Au8Zn2Sb in C2/m, (112) surface plane | r²SCAN | E_vac − EF: 4.9 eV
Zr6O in P-31m, (10-10) surface plane | r²SCAN | E_vac − EF: 3.0 eV
LuPdGa in Pnma, (112) surface plane | r²SCAN | E_vac − EF: 4.0 eV
Y6MgFe2 in Immm, (110) surface plane | r²SCAN | E_vac − EF: 3.3 eV
Na2SnBi in P4/mmm, (111) surface plane | r2SCAN+rVV10 | E_vac − EF: 3.4 eV
NbW4 in C2/m, (001) surface | r²SCAN | E_vac − EF: 3.9 eV
Lu2Cu2Sn in P4/mbm, (301) surface plane | r²SCAN | E_vac − EF: 3.5 eV
AcGe2 in I41/amd, (112) surface | r²SCAN | E_vac − EF: 3.6 eV
BaWO3 in Pm-3m, (110) surface plane | r2SCAN+rVV10 | E_vac − EF: 3.4 eV
Y2Ir2Ge in Immm, (001) surface | r²SCAN | E_vac − EF: 2.4 eV
FeCo4Ga in C2/m, (11-2) surface plane | r²SCAN | E_vac − EF: 4.7 eV
ScTa4C4 in P-3m1, (10-13) surface plane | r²SCAN | E_vac − EF: 4.0 eV
CaBe2Ge2-type SrPd2Sb2, (101) surface plane | r2SCAN+rVV10 | E_vac − EF: 3.3 eV
Sc2Fe3Al in P6_3/mmc, (21-30) surface plane | r²SCAN | E_vac − EF: 3.6 eV
TiFe2Al5 in I4/mmm, (116) surface plane | r²SCAN | E_vac − EF: 4.3 eV
GaTi6N3 in P2_1/m, (30-1) surface plane | r²SCAN | E_vac − EF: 4.1 eV
TaWB in Cmcm, (151) surface | r²SCAN | E_vac − EF: 4.0 eV
β-Mo2N, (001) surface plane | r2SCAN+rVV10 | E_vac − EF: 3.8 eV [expt.: Mo2N (phase not stated): work function = 5.33 eV]
Sc5Rh2Al4 in Pbam, (130) surface plane | r²SCAN | E_vac − EF: 3.9 eV
V5GeSi2 in I4/mcm, (111) surface plane | r²SCAN | E_vac − EF: 4.2 eV
C15 SrPt2, (111) surface plane | r²SCAN | E_vac − EF: 2.7 eV
Sc5Co2Ir in I4/mcm, (103) surface plane | r²SCAN | E_vac − EF: 3.4 eV
PrGeBi in Cmcm, (151) surface | r2SCAN+rVV10 | E_vac − EF: 4.1 eV
La3TiO in Pm-3m, (111) surface | GGA-PBEsol | E_vac − EF: 3.3 eV